Computed values

Ga7Ni2Y2Ge (space group I4mm) / DFT (r2SCAN) / α_sol (flat surface): 37 % / plasmonic quality factor −ε1/ε2 at 633 nm: 0.00 / reflectance (633 nm): 59 % / light transmittance τv of a layer of thickness 10 nm under daylight illumination: 16 % / reflectance difference between polarizations at 633 nm: 10 points / ⟨ε2^inter⟩ (λ = 800–2500 nm): 41.2
Ti3AlC (space group Pm-3m) / DFT (r2SCAN) / α_sol (flat surface): 50 % / plasmonic quality factor −ε1/ε2 at 633 nm: 0.00 / reflectance (633 nm): 49 % / light transmittance τv of a layer of thickness 10 nm under daylight illumination: 15 % / reflectance difference between polarizations at 633 nm: 0 points
NiPdAs (space group P-62m) / DFT (r2SCAN) / α_sol (flat surface): 44 % / plasmonic quality factor −ε1/ε2 at 633 nm: 0.00 / reflectance (633 nm): 53 % / light transmittance τv of a layer of thickness 10 nm under daylight illumination: 26 % / reflectance difference between polarizations at 633 nm: 6 points / principal plasma energy ratio ħω_p,mid/ħω_p,max: 0.96
Pd9HgTlPb (space group I4mm) / DFT (r2SCAN) / α_sol (flat surface): 36 % / plasmonic quality factor −ε1/ε2 at 633 nm: 0.39 / reflectance (633 nm): 61 % / light transmittance τv of a layer of thickness 10 nm under daylight illumination: 26 %
SrCu2As2 (space group I4/mmm) / DFT (r2SCAN) / α_sol (flat surface): 52 % / plasmonic quality factor −ε1/ε2 at 633 nm: 0.10 / reflectance (633 nm): 42 % / daylight transmission through a film of thickness 10 nm: 47 %
ThBiTe (space group P4/nmm) / r2SCAN+rVV10 / α_sol (flat surface): 52 % / plasmonic quality factor −ε1/ε2 at 633 nm: 0.00 / reflectance (633 nm): 35 %
VNb2SiC (space group Cmcm) / DFT (r2SCAN) / α_sol (flat surface): 43 % / plasmonic quality factor −ε1/ε2 at 450 nm: 0.00 / reflectance (450 nm): 45 % / reflectance difference between polarizations at 450 nm: 4 points
BaCu2Ge2 (space group I4/mmm) / DFT (r2SCAN) / α_sol (flat surface): 46 % / plasmonic quality factor −ε1/ε2 at 532 nm: 0.01 / reflectance (532 nm): 49 % / light transmittance τv of a layer of thickness 10 nm under daylight illumination: 29 % / reflectance difference between polarizations at 532 nm: 9 points
Hg2MgSr (space group Fm-3m) / DFT (r2SCAN) / α_sol (flat surface): 20 % / plasmonic quality factor −ε1/ε2 at 633 nm: 2.51 / reflectance (633 nm): 84 % / light transmittance τv of a layer of thickness 10 nm under daylight illumination: 51 % / reflectance difference between polarizations at 633 nm: 0 points
PbTl2Sr (space group P4/mmm) / DFT (r2SCAN) / α_sol (flat surface): 19 % / plasmonic quality factor −ε1/ε2 at 532 nm: 1.75 / reflectance (532 nm): 79 % / light transmittance τv of a layer of thickness 10 nm under daylight illumination: 28 % / reflectance difference between polarizations at 532 nm: 2 points
Th2KSe4S2 (space group Immm) / r2SCAN+rVV10 / α_sol (flat surface): 62 % / plasmonic quality factor −ε1/ε2 at 633 nm: 0.00 / reflectance (633 nm): 38 %
Zr4P4S (space group I4/m) / DFT (r2SCAN) / α_sol (flat surface): 54 % / plasmonic quality factor −ε1/ε2 at 633 nm: 0.00 / reflectance (633 nm): 38 %
Nb3S4 (space group P6_3/m) / r2SCAN+rVV10 / α_sol (flat surface): 57 % / plasmonic quality factor −ε1/ε2 at 633 nm: 0.00 / reflectance (633 nm): 40 % / light transmittance τv of a layer of thickness 10 nm under daylight illumination: 30 % / reflectance difference between polarizations at 633 nm: 3 points / principal plasma energy ratio ħω_p,mid/ħω_p,max: 0.32
Lu2BiCl2 (space group P-3m1) / r2SCAN+rVV10 / α_sol (flat surface): 67 % / plasmonic quality factor −ε1/ε2 at 633 nm: 0.00 / reflectance (633 nm): 24 %
B2 CuY / DFT (r2SCAN) / α_sol (flat surface): 38 % / plasmonic quality factor −ε1/ε2 at 555 nm: 0.00 / reflectance (555 nm): 36 % / light transmittance τv of a layer of thickness 10 nm under daylight illumination: 51 % / reflectance difference between polarizations at 555 nm: 0 points / principal plasma energy ratio ħω_p,mid/ħω_p,max: 1
Tl7Hg2Ba (space group P4/mmm) / r2SCAN+rVV10 / α_sol (flat surface): 21 % / plasmonic quality factor −ε1/ε2 at 633 nm: 1.30 / reflectance (633 nm): 80 % / light transmittance τv of a layer of thickness 10 nm under daylight illumination: 24 % / reflectance difference between polarizations at 633 nm: 1 points
HgMg3Sr2 (space group R-3m) / DFT (r2SCAN) / α_sol (flat surface): 25 % / plasmonic quality factor −ε1/ε2 at 633 nm: 1.86 / reflectance (633 nm): 79 % / light transmittance τv of a layer of thickness 10 nm under daylight illumination: 49 % / reflectance difference between polarizations at 633 nm: 2 points
Ta15HfO35 (space group Pm) / DFT (r2SCAN) / α_sol (flat surface): 83 % / plasmonic quality factor −ε1/ε2 at 633 nm: 0.00 / reflectance (633 nm): 16 % / light transmittance τv of a layer of thickness 10 nm under daylight illumination: 81 % / reflectance difference between polarizations at 633 nm: 5 points / principal plasma energy ratio ħω_p,mid/ħω_p,max: 0.93
HfRuP (space group P-62m) / DFT (r2SCAN) / α_sol (flat surface): 48 % / plasmonic quality factor −ε1/ε2 at 450 nm: 0.00 / reflectance (450 nm): 50 % / reflectance difference between polarizations at 450 nm: 11 points
Sr2Pd2Cd (space group Immm) / DFT (r2SCAN) / α_sol (flat surface): 41 % / plasmonic quality factor −ε1/ε2 at 633 nm: 0.25 / reflectance (633 nm): 47 % / light transmittance τv of a layer of thickness 10 nm under daylight illumination: 42 % / reflectance difference between polarizations at 633 nm: 22 points / principal plasma energy ratio ħω_p,mid/ħω_p,max: 0.83
YTe2S (space group Cmcm) / r2SCAN+rVV10 / α_sol (flat surface): 37 % / plasmonic quality factor −ε1/ε2 at 633 nm: 1.91 / reflectance (633 nm): 69 %
Bi3Sr2Sb3 (space group P4mm) / r2SCAN+rVV10 / α_sol (flat surface): 21 % / plasmonic quality factor −ε1/ε2 at 532 nm: 1.34 / reflectance (532 nm): 76 % / light transmittance τv of a layer of thickness 10 nm under daylight illumination: 24 % / reflectance difference between polarizations at 532 nm: 1 points
Ir2Lu3Ge3 (space group Cmcm) / DFT (r2SCAN) / α_sol (flat surface): 50 % / plasmonic quality factor −ε1/ε2 at 633 nm: 0.00 / reflectance (633 nm): 48 % / light transmittance τv of a layer of thickness 10 nm under daylight illumination: 34 % / reflectance difference between polarizations at 633 nm: 6 points / principal plasma energy ratio ħω_p,mid/ħω_p,max: 0.64
Rh2RbAs2 (space group I4/mmm) / r2SCAN+rVV10 / α_sol (flat surface): 61 % / plasmonic quality factor −ε1/ε2 at 633 nm: 0.00 / reflectance (633 nm): 34 % / light transmittance τv of a layer of thickness 10 nm under daylight illumination: 33 % / reflectance difference between polarizations at 633 nm: 2 points / ⟨ε2^inter⟩ (λ = 800–2500 nm): 8.2
KPt4Ga4 (space group I422) / DFT (r2SCAN) / α_sol (flat surface): 41 % / plasmonic quality factor −ε1/ε2 at 633 nm: 0.32 / reflectance (633 nm): 49 % / light transmittance τv of a layer of thickness 10 nm under daylight illumination: 45 %
θ-Al2Cu (space group I4/mcm) / DFT (r2SCAN) / α_sol (flat surface): 22 % / plasmonic quality factor −ε1/ε2 at 800 nm: 0.74 / reflectance (800 nm): 72 % / light transmittance τv of a layer of thickness 10 nm under daylight illumination: 11 % / reflectance difference between polarizations at 800 nm: 12 points
K3F2 (space group P-3m1) / r2SCAN+rVV10 / α_sol (flat surface): 48 % / plasmonic quality factor −ε1/ε2 at 633 nm: 0.00 / reflectance (633 nm): 63 %
Al4CuPd (space group P4/mmm) / DFT (r2SCAN) / α_sol (flat surface): 25 % / plasmonic quality factor −ε1/ε2 at 633 nm: 2.25 / reflectance (633 nm): 79 % / light transmittance τv of a layer of thickness 10 nm under daylight illumination: 56 %
In3Sr (space group Pm-3m) / DFT (r2SCAN) / α_sol (flat surface): 17 % / plasmonic quality factor −ε1/ε2 at 633 nm: 1.79 / reflectance (633 nm): 83 % / light transmittance τv of a layer of thickness 10 nm under daylight illumination: 26 % / reflectance difference between polarizations at 633 nm: 0 points / principal plasma energy ratio ħω_p,mid/ħω_p,max: 1
Au2ScLi (space group Fm-3m) / DFT (r2SCAN) / α_sol (flat surface): 27 % / plasmonic quality factor −ε1/ε2 at 633 nm: 0.99 / reflectance (633 nm): 63 % / light transmittance τv of a layer of thickness 10 nm under daylight illumination: 45 % / reflectance difference between polarizations at 633 nm: 0 points / principal plasma energy ratio ħω_p,mid/ħω_p,max: 1
In4NiLu (space group Cmcm) / DFT (r2SCAN) / α_sol (flat surface): 34 % / plasmonic quality factor −ε1/ε2 at 633 nm: 0.32 / reflectance (633 nm): 65 % / light transmittance τv of a layer of thickness 10 nm under daylight illumination: 16 % / reflectance difference between polarizations at 633 nm: 12 points / ⟨ε2^inter⟩ (λ = 800–2500 nm): 45.3
MgPd2Al (space group Fm-3m) / DFT (r2SCAN) / α_sol (flat surface): 23 % / plasmonic quality factor −ε1/ε2 at 633 nm: 2.55 / reflectance (633 nm): 80 % / light transmittance τv of a layer of thickness 10 nm under daylight illumination: 60 %